Computed values

crystal & case & functional & remark & log10(kf/s⁻¹) at 250 °C \\
\hline
amorphous Al2O3 with 7.2×10¹⁴ OH/cm² & reaction C6H6O3P* + H* → PhPO3H2 at a full inhibitor layer of phenylphosphonic acid (bound by PhPO3H2 + OH* → PC6H6O3* + H2O; 3.6 per nm²), 1.11 nm² cell & transition-state theory on ωB97M-V//r2SCAN+rVV10 & r2SCAN+rVV10 missed its lab check on layers' densities and losses; one patch of a glass that a learned potential made; the saddle may be that of another motion; the slab has a lower form; with estimated vibrations & -1.6 \\
bare Ru(0001) & reaction C5H9O2* → C5H9O* + O* at a full inhibitor layer of pivalic acid (bound by tBuCOOH → C5H9O2* + ½ H2; 3.8 per nm²), 1.57 nm² cell & transition-state theory on optB88-vdW//r2SCAN+rVV10 & r2SCAN+rVV10 missed its lab check on layers' densities and losses & 4.4 \\
amorphous SiO2 with 4.1 OH per nm² & reaction C4H11O2Si* + H* → C4H10 + H2O2Si* at a full inhibitor layer of butyltrihydroxysilane (bound by Si(nBu)(OH)3 + H* → SiC4H11O2* + H2O; 2.8 per nm²), 1.45 nm² cell & transition-state theory on HSE06-D3(BJ)//r2SCAN+rVV10 & r2SCAN+rVV10 missed its lab check on layers' densities and losses; a higher saddle may lie on the way; one patch of a glass that a learned potential made; the slab has a lower form; with estimated vibrations & -11.5 \\